Calculated properties

r2SCAN+rVV10 with HSE06 band edges run on hexagonal MoS2(0001)/cubic Cu3VS4(110) junction finished: valence-band offset (MoS2 minus Cu3VS4) = -0.45 eV, conduction-band offset (MoS2 minus Cu3VS4) = -1.01 eV
r2SCAN+rVV10 run on hexagonal Ti2AlN(0001)/orthorhombic AlInN2(100) [wurtzite (11-20)] interface (remark: this method failed a lab check: work of separation) finished: work of separation = 4.06 J/m^2
r2SCAN+rVV10 run on Mo(110) in contact with Sr-terminated orthorhombic perovskite-type SrZrO3(010) (remark: this method failed a lab check: a work of adhesion's change between two substrates) finished: work of separation = 1.19 J/m^2, work of adhesion (limited to the metal's work of cohesion) = 1.19 J/m^2, equilibrium wetting angle θeq = 130 °
r2SCAN+rVV10 run on cubic Li(110)/rhombohedral CaMgC2O6(10-14) interface (remark: this method failed a lab check: work of separation) finished: work of separation = 0.45 J/m^2
r2SCAN+rVV10 run on cubic Li(100)/monoclinic HfZrO4(001) [ferroelectric hafnia (100)] interface (remark: this method failed a lab check: work of separation) finished: work of separation = 1.58 J/m^2
r2SCAN+rVV10 with HSE06 band edges run on Pbam Bi2Al4O9(010) on R-3m Bi2Te2S(0001) finished: valence-band offset (Bi2Al4O9 minus Bi2Te2S) = -1.00 eV
r2SCAN with HSE06 band edges run on Cd on top of Ga2AsP(001) (remark: this method failed a lab check: a barrier's change between two contacts on one III–V crystal; this method failed a lab check: a barrier's change between two nitrides or other such compounds on Si or Ge) finished: Ec − EF at the interface = 1.43 eV, EF − Ev at the interface = 0.38 eV
r2SCAN+rVV10 with HSE06 band edges run on tetragonal TeO2(100)/tetragonal La2O2Te(101) junction finished: valence-band offset (TeO2 minus La2O2Te) = -2.47 eV, conduction-band offset (TeO2 minus La2O2Te) = -0.96 eV
r2SCAN meta-GGA run on Pt on top of H-terminated diamond(111) finished: interface energy E_int = 0.71 J/m^2
r2SCAN+rVV10 with HSE06 band edges run on I4/mmm In(101) on C2/m As2Te3(100) (remark: this method failed a lab check: a barrier's change between two metals on one substrate) finished: Ec − EF at the interface = 0.09 eV, EF − Ev at the interface = 0.58 eV
r2SCAN meta-GGA run on Al0.6Hf0.4O1.7–InGaAs2 interface (remark: a learned potential made the glass; this method failed its lab check) finished: dielectric film density = 5.740 g/cm3, electronic dielectric constant of the gate insulator = 3.253
r2SCAN+rVV10 run on orthorhombic Sr2Ge(100)/monoclinic ZnWO4(010) interface finished: work of separation = 1.09 J/m^2, shortest distance across the interface = 2.43 Å, interfacial dipole = -2.15 eV
r2SCAN+rVV10 run on orthorhombic Si2CN4(100)/cubic CdSe(110) interface finished: work of separation = 0.61 J/m^2, shortest distance across the interface = 2.23 Å, interfacial dipole = 0.21 eV
r2SCAN with HSE06 band edges run on Y on H-terminated diamond(111) (remark: this method failed its lab check) finished: Ec − EF at the interface = 3.67 eV, EF − Ev at the interface = 1.62 eV
r2SCAN+rVV10 run on tetragonal Ni2B(110)/cubic RuAl(100) interface finished: work of separation = 5.09 J/m^2, shortest distance across the interface = 2.20 Å, V_CPD = 0.34 eV
r2SCAN+rVV10 with HSE06 band edges run on Pd(111) in contact with TiO2-terminated cubic perovskite-type BaTiO3(001) finished: Ec − EF at the interface = 0.50 eV